At the optB88-vdW//rev-vdW-DF2 level, HCOO on C-precovered Rh(111) (4.0 C/nm²) (1.01 nm² cell) (remark: the same calculation in rev-vdW-DF2 missed its lab check on clean surfaces) shows a formation energy referenced to gas-phase H$_2$O, CH$_4$ and H$_2$ of 1.20 eV and a coverage-induced change in adsorption energy from the clean surface (positive if weaker) of 0.22 eV.
At the optB88-vdW//r²SCAN+rVV10 level, phenol adsorbed on bare Ru(0001) (1.01 nm² cell) (remark: not checked against measurements) shows a molecular E$_{ads}$, negative for exothermic adsorption of -2.23 eV.
At the r²SCAN+rVV10 level, a free-standing (100) slab of antipolar orthorhombic (Pbca) ZrO$_2$ with 6 cation layers (indexed on a 10.1 × 5.3 × 5.1 Å cell, with 1 HCl taken up on each face per 27 Å² cell) (remark: not checked against measurements) shows a (d_1,2 − d$_{bulk}$)/d$_{bulk}$ for cation planes numbered from the surface (mean over both sides of the slab) of 0.3 %, a (d_2,3 − d$_{bulk}$)/d$_{bulk}$ for cation planes numbered from the surface (mean over both sides of the slab) of 0.1 % and a (d_3,4 − d$_{bulk}$)/d$_{bulk}$ for cation planes numbered from the surface (mean over both sides of the slab) of 0.0 %.
According to HSE, interstitial Ta in β-Si3N4 in P63/m (charge +2, spin 3/2, about S6 symmetry, nucleus: Si with 4 N at 1.73 to 1.74 Å, 5.76 Å from the atom with the most spin, mean of 6 alike) has a Voronoi spin population of the atom of 0.001 electrons.
According to transition-state theory on optB88-vdW//r²SCAN+rVV10, the reaction O-H* + HfCp(NMe2)3 → O-Hf(C5H5)(NMe2)2* + HNMe2 (HfCp(NMe2)3 = (cyclopentadienyl)tris(dimethylamido)hafnium) at a full inhibitor layer of hexafluoroacetylacetone (enol) (bound by Hhfac + OH* → C5HO2F6* + H2O; 2.5 per nm²), less one molecule per cell, on a-HfO$_2$ with a surface OH coverage of 6.7 per nm² (1.19 nm² cell, gas at 10 Pa) (remark: not checked against measurements; from a constrained structure, not a true saddle; one patch of a glass that a learned potential made; the reference layer relaxed to a lower form; with estimated vibrations) has an Arrhenius parameter E$_a$ for the rate constant from the adsorbed state at 250 °C of 0.97 eV, a log10 of the first-order rate constant for reaction of the adsorbed species, in s⁻¹, at 250 °C of -1.2, a log10 of the rate constant of the reverse reaction in s⁻¹ at 250 °C of 4.5 and a decadic logarithm of the reaction probability per incident molecule at 250 °C of -8.7.
According to r²SCAN, Zr at the bcc Mo Σ17 (530)[001] symmetric tilt grain boundary (substituting for Mo 3.6 Å from the boundary plane, one solute atom per 0.87 nm²) (remark: this method missed its lab check) has an energy of the segregated solute minus that of the solute on a substitutional site in bulk Mo of 0.20 eV.
At the r²SCAN-D4//PBE0-D3(BJ) level, the gas-phase reaction Ca(acnac)2 → Ca(acnac) + acnac (acnac: 4-methylamino-3-penten-2-onato) (remark: not checked against measurements) shows a bond strength as the dissociation enthalpy at T = 298 K of 453.2 kJ mol⁻¹.
According to HSE06 on r²SCAN geometries, an O atom (bonded to 2 In and 1 Ga; 3.28 Å from the defect) at an O vacancy holding one H (charge -1; as H on metal; the missing O was bonded to 1 In and 2 Ga; nearest metals Ga at 1.6 Å, In at 2.3 Å, Ga at 2.6 Å, Zn at 3.5 Å and Ga at 3.5 Å) in InGaZnO$_4$ in a low-density amorphous state at 5.53 g/cm³ (remark: such values missed their lab check; a learned potential made the glass; metals trap two of the electrons, and in HSE06 such forms are almost never as stable as charge +1; includes a lasting rearrangement of the glass) has a ¹⁷O C_Q of 5.13 MHz.
At the PBE0-D3(BJ)//ωB97X-D3(BJ) level, electron-impact dissociative attachment of CHF$_2$CN gas forming CHFCN and F⁻ (parent molecule: difluoroacetonitrile) (remark: not checked against measurements) shows a thermochemical reaction threshold ΔE(0 K) of 1.13 eV.
At the r²SCAN on HSE06 geometries level, Au on Si's site in α-quartz SiO2 in P3221 (charge +1, spin 1, about C1 symmetry, nucleus: O with 2 Si at 1.60 to 1.63 Å, 4.17 Å from the atom with the most spin) (remark: in a test radical the isotropic part was over 25% off the all-electron value) shows an isotropic part of the ¹⁷O hyperfine tensor of -2.17 MHz and an anisotropic part b of the ¹⁷O hyperfine interaction (A∥ = a$_{iso}$ + 2b) of -4.83 MHz.
At the CCSD(T)//ωB97X-D3(BJ) level, the gas-phase DI channel e⁻ + RhCl(CO)$_2$ → 2e⁻ + Rh(CO)$_2$⁺ + Cl (remark: not checked against measurements; a ground state's spin is unsure) shows a thermochemical reaction threshold ΔE(0 K) of 11.52 eV.
At the harmonic transition-state theory on RPBE//rev-vdW-DF2 level, the reaction cyclo[CH2CHCHCHCHCHCHCH]* → cyclo[CCH2CHCHCHCHCHCH]* + H* on Si-terminated PtSi(011) (axes b < a < c) shows a log10 of the rate constant of the forward reaction in s⁻¹ at 200 °C of 7.9, a log10 of the rate constant of the forward reaction in s⁻¹ at 300 °C of 8.9, a log10 of the rate constant of the forward reaction in s⁻¹ at 400 °C of 9.7 and a log10 of the reverse rate constant in s⁻¹ at 300 °C, per site at unit coverages of 1.2.